* Ba2RhAs (Amm2): r²SCAN+rVV10 average volume of barium atoms by Bader partitioning 29.3 Å3, average volume of rhodium atoms by Bader partitioning 29.9 Å3, average volume of arsenic atoms by Bader partitioning 30.8 Å3
* Pt1 Yb1 (Pnma, orthorhombic): DFT-r2SCAN bulk elastic modulus 94 GPa
* SrCuZn2 (R3m): DFT-r2SCAN worst-axis ρ$_{0λ}$ 28.5 ×10⁻¹⁶ Ω m²
* CsSrVSe4 (P21/m): r²SCAN+rVV10 shifted to the HSE06 gap computed absorption onset relative to the band gap 0.23 eV, direct-transition absorption onset at α = 10 × 10⁴ cm⁻¹ 2.30 eV, α at 589 nm (direct transitions only) 1.4 per μm, limiting efficiency of a 0.5-micrometre-thick solar cell based on the direct absorption spectrum 18.7 %
* Al1 Ga2 Ni3 (P$\bar{3}$m1, trigonal): DFT-r2SCAN imaginary part of the interband dielectric function at 3 eV 9.0, imaginary part of the interband dielectric function at 5 eV 7.1
* Ag1 F3 Zn1 (R$\bar{3}$, rhombohedral): DFT-r2SCAN bulk elastic modulus 81 GPa
* Ba3 Hf2 Np1 O9 (P$\bar{3}$m1, trigonal): r²SCAN shifted to the HSE06 gap direct-transition absorption onset at α = 1 × 10⁴ cm⁻¹ 4.11 eV, computed absorption onset relative to the band gap 0.40 eV, direct-transition absorption onset at α = 10 × 10⁴ cm⁻¹ 6.44 eV, α at 589 nm (direct transitions only) 0.00 per μm, limiting efficiency of a 0.5-micrometre-thick solar cell based on the direct absorption spectrum 0.1 %
* Si2 V3 W3 (R32, rhombohedral): DFT-r2SCAN reflectance at a wavelength of 450 nm 57 %, reflectance at a wavelength of 550 nm 59 %, reflectance at a wavelength of 633 nm 59 %, reflectance at a wavelength of 650 nm 59 %
* CaLaIr2Al (Imm2): DFT-r2SCAN volume-normalized absorption cross section of a small nanosphere in water (400–700 nm) 15 μm²/μm³, volume-normalized absorption cross section of a small nanosphere in water (700–1350 nm) 5.6 μm²/μm³
* Ag1 Co2 F6 (P$\bar{1}$, triclinic): r²SCAN+U E_above_hull 38 meV atom⁻¹, density ρ 4.91 g cm⁻³
* Ge2 Pt1 Se2 Te2 (C2/m, monoclinic): r²SCAN+rVV10 ratio of bulk to shear moduli (K/G) 1.45, longitudinal wave velocity 3.14 km/s, transverse sound velocity 1.88 km/s, v$_m$ 2.08 km/s, characteristic Debye temperature Θ 211 K, glass limit of κ$_{lat}$ 0.45 W/m-K
* B4 Mg1 Ti1 (P6/mmm, hexagonal): DFT-r2SCAN real part ε$_1$ of the complex permittivity for 633 nm light 1.8, imaginary part of the dielectric function at 633 nm 12